compound  space group  case  method  remark  result
GePd3Pt3Si2  P-62m, No. 189  -  RPBE  -  mean density of states in a window of roughly ±0.2 eV centred on EF 0.193 states/eV per atom
Na2Zn  I4/mcm, No. 140  -  PBE  -  mean density of states in a window of roughly ±0.2 eV centred on EF 0.432 states/eV per atom; Voigt–Reuss–Hill shear modulus 7.30 GPa; Young's modulus (Voigt–Reuss–Hill average) 18.62 GPa; C11 21.40 GPa; C12 14.58 GPa; C13 7.19 GPa
Fe2OSe  R-3m, No. 166  -  PBE+U  -  mean density of states in a window of roughly ±0.2 eV centred on EF 0.625 states/eV per atom; avg. Fermi velocity vF 2.125 10⁵ m/s; electron spin polarization in an energy window around EF -58.97 %; largest local magnetic moment (spin contribution) 3.543 μB
In3La  Pm-3m, No. 221  -  SCAN  -  mean density of states in a window of roughly ±0.2 eV centred on EF 0.484 states/eV per atom
NiRu3  Cmc21, No. 36  -3% axial strain in the [001] direction  PBE  -  mean density of states in a window of roughly ±0.2 eV centred on EF 1.062 states/eV per atom; elastic strain energy 15.52 meV per atom; stress along the uniaxial loading direction (positive for tension) -12.96 GPa
Mo3N4Ti  P-6m2, No. 187  biaxial ε∥ = +2%, (11-20) plane  r2SCAN  -  mean density of states in a window of roughly ±0.2 eV centred on EF 0.421 states/eV per atom; elastic strain energy 17.65 meV per atom; average in-plane normal stress (+ tensile, − compressive) 14.05 GPa
rutile VO2  P42/mnm  -  PBE  doubtful  mean density of states in a window of roughly ±0.2 eV centred on EF 0.812 states/eV per atom
C3Ge2  R3m, No. 160  at p = 6 GPa  GFN1-xTB (tight binding)  -  mean density of states in a window of roughly ±0.2 eV centred on EF 0.176 states/eV per atom